Calculated properties

calcium gold germanide CaAu$_{2}$Ge$_{2}$ (space group I4/mmm, no. 139) by DFT (r2SCAN) → luminous transmittance of a 10 nm thick film 41 %
Zr2Mn (space group C2/m) by DFT (r2SCAN) (remark: With all its spins parallel, the crystal lies 10 meV per spin above this order in r2SCAN, which is far less than in the model. So its spins don't follow the model, and none of these values can be relied on) → antiferromagnetic ordering temperature 417 K, highest magnon speed 20 km s⁻¹, slowest magnon speed 14 km s⁻¹
Cu$_{5}$AuZn$_{2}$ intermetallic (space group Pbam, no. 55), 197Au Mössbauer effect by DFT (r2SCAN) → quadrupole splitting (QS) at the Au site -0.98 mm/s, electric field gradient V$_{zz}$ at Au -8.77 ×10²¹ V/m², η of the EFG at Au 0.59
V$_{2}$MoZn intermetallic (space group P4/mmm, no. 123) by DFT (r2SCAN) → energy above the ground-state hull 67 meV atom⁻¹